First-principles data

Formula & Space group & System & Functional & Remark & Result \\
\hline
PdSb2 & Pnnm, #58 & +2.4% uniaxial strain parallel to [010] & hybrid DFT (HSE06) & without LO-TO splitting & highest-frequency Γ mode without LO–TO splitting 199 cm^-1 \\
In2O6SiZn & R3, #146 & - & rMS-RPBEl & - & heat of formation -1.63 eV per atom \\
Ti3CrN4 & Pm-3m & - & BEEF-vdW & - & heat of formation -1.35 eV per atom \\
NTaW & P4/nmm, #129 & - & hybrid DFT (HSE06) & without LO-TO splitting & highest-frequency Γ mode without LO–TO splitting 626 cm^-1 \\
InTi7 & Fm-3m, #225 & - & DFT-LDA & doubtful: the average over energy may be far from the value at the Fermi level itself, and can even change the other way & N(E) within ~0.2 eV of E_F 1.539 states/eV per atom \\
Hg3Se2Te & P3m1, #156 & - & PET-OMat-S (machine-learned potential) & - & minimum optical phonon frequency ω_min at the Γ point (imaginary modes negative) 18.71 cm^-1 \\
rhombohedral perovskite AlLaO3 & - & +1.6% uniaxial strain parallel to [0001] & MS1 & - & ΔE vs. the undeformed cell 2.982 meV/atom; uniaxial stress (+ tensile, − compressive) 5.716 GPa \\
GaAlN2 & Pmmn & +4.5% shear strain between [010] and [001] & DFT (r2SCAN) & without LO-TO splitting & highest-frequency Γ mode without LO–TO splitting 705 cm^-1 \\
Al4Fe5Si & P4/mmm, #123 & (110) plane strained biaxially by -1.5% & TM & - & theoretical bandgap 0.00 eV \\
CuHfP2 & P4/nmm & - & MS-B86bl & - & heat of formation -0.69 eV per atom \\
ordered Mg1.5Zn0.5Au & P4/mmm, #123 & - & LAK & - & theoretical bandgap 0.00 eV \\
Y2CuSn & P4/mmm & - & hybrid DFT (HSE06) & - & minimum optical phonon frequency ω_min at the Γ point (imaginary modes negative) 36.78 cm^-1 \\